Computed values

r2SCAN+rVV10 gives one Cs atom on a substrate-free GaSe single layer with an isolated Se vacancy in the uppermost Se plane (adsorbed from above) a Bader charge of Cs of 0.87 e, a Hirshfeld moment of Cs of 0.02 μB, a net spin moment of 1 μB, a shortest Cs-Se distance of 3.82 Å and a shortest Cs-Ga distance of 3.83 Å.